CoNi3Si8 in C2/m, Pt-on-Ni substitution (Pt_Ni) (site 2 of 2), sublattice concentration 1/9 by PET-OMat-S (machine-learned potential) → energy of substitution -0.05 eV
ordered Hf0.5Ti0.5Si2 in Amm2 by PET-OMAD-S (machine-learned potential) (remark: without LO-TO splitting) → highest Γ-point phonon frequency 446 1/cm
mercury sulfide, (110)-oriented film, thickness ≈ 10 Å, Se substituted for the outermost S by HSE06@PBE → calculated band gap 1.19 eV
antimony selenide in Pnma by HSEsol → calculated lowest direct band-gap energy E_dir 1.234 eV; vs lab value: smallest direct gap = 1.17 eV (orthorhombic, 298 K)
cubic GeTe in Fm-3m, neutral Te-on-Ge antisite, 32-atom cell, Ge-rich by MACE-MPA-0 (machine-learned potential) → E_f 0.80 eV
ordered W0.5Mo0.5 (100) surface in Cmmm, film 11.1 angstroms in thickness by DFT (PBE) → electronic density of states near the Fermi level (within about 0.2 eV) 0.915 states/eV per atom
B27-titanium monoboride (001) surface, film 4.5 angstroms in thickness by DFT (PBEsol) → average nearest-neighbor distance 1.959 Å, slab thickness between the outermost nuclei 3.309 Å, minimum nearest-neighbour distance 1.748 Å
Th2SbN2 in I4/mmm, -2% biaxial strain in the (001) plane by DFT (r2SCAN) → electronic density of states near the Fermi level (within about 0.4 eV) 0.185 states/eV per atom
IrPt, (010)-oriented film, thickness ≈ 8 Å, Ag substituted for the outermost Ir by DFT (PBEsol) → average nearest-neighbor distance 2.674 Å, thickness between the outermost atoms 6.173 Å, substituent–host nearest-neighbor distance in the film 2.706 Å
ordered Sn0.375Si0.625 in Cmm2, neutral Si-site vacancy (V_Si) (site 3 of 3), 32-site supercell by DFT (r2SCAN) → average nearest-neighbor outward relaxation at the defect site -0.176 Å, greatest distance moved by any host atom 0.461 Å
Re2RuPtSi2 (100) surface in Pmn2_1, film 7.9 angstroms in thickness by DFT (PBE) (remark: doubtful: it includes the strain energy of another functional's geometry) → surface formation energy 2.38 J/m^2
ordered In0.5Al0.5GaS3 (010) surface in Cm, film 3.7 angstroms in thickness by DFT (PBEsol) → calculated band gap 1.42 eV
Y3In2AlGa2N8 in Cm by DFT (PBEsol) → ΔH_f -0.73 eV per atom
W3Se5S, two-dimensional crystal by DFT (PBEsol) (remark: doubtful: the cell and its end members may not have kept one structure) → mixing enthalpy ΔH_mix with respect to WSe2 and WS2 in the same 2D structure 0.168 meV atom⁻¹
rocksalt magnesium oxide (110) surface, film 6.0 angstroms in thickness by LDA (VWN) (remark: doubtful: it includes the strain energy of another functional's geometry) → surface formation energy 2.39 J/m^2; vs lab value: MgO (Fm-3m): surface energy = 1.2 J/m² (single crystal, solid-vapour)
Cs2FI (100) surface in P4/mbm, film 13.1 angstroms in thickness by DFT (PBEsol) → E_vac − E_VBM 3.48 eV
Nb3Bi in Pm-3n by DFT (PBEsol) → electronic density of states near the Fermi level (within about 0.4 eV) 0.683 states/eV per atom, Voigt–Reuss–Hill shear modulus 72.77 GPa, Hill-averaged Young's modulus 191.6 GPa, elastic constant C11 306.9 GPa, elastic constant C12 107.5 GPa, elastic constant C44 58.83 GPa
Si2CGe in P3m1 by rev-vdW-DF2 → electronic density of states near the Fermi level (within about 0.4 eV) 0.206 states/eV per atom
wurtzite ZnS in P63mc, (10-10) surface, 6.6 Å film by WC → calculated lowest direct band-gap energy E_dir 2.410 eV; vs lab value: bulk ZnS (2H, P63mc): band gap = 3.91 eV (2 K, gap at Gamma)
W6Mo in C2/m, neutral W vacancy (next to 1 Mo and 7 W), 28-atom cell, W-rich by DFT (r2SCAN) → E_f 3.63 eV
zincblende Si0.5Ge0.5 (110) surface, hydrogen-terminated film, 3.9 Å thick by DFT (r2SCAN) → calculated band gap 2.44 eV; vs lab value: Si0.5Ge0.5 (alloy, amorphous): optical gap = 1.45 eV (film, hydrogenated a-Si,Ge:H, about 50 at.% Ge, glow discharge, Tauc plot)
Hf2TiVSi8 in Cm by DFT (PBEsol) → unit cell dimension a 15.48 Å, lattice constant b 3.576 Å, unit cell dimension c 7.166 Å, density 6.427 g cm⁻³, average nearest-neighbor distance 2.500 Å, lattice angle β of the conventional cell 117.6 deg
L11 NiCu by DFT (r2SCAN) → calculated band gap 0.00 eV
ordered Ge0.25Si0.75 in R3m by DFT (PBE) → calculated lowest direct band-gap energy E_dir 1.135 eV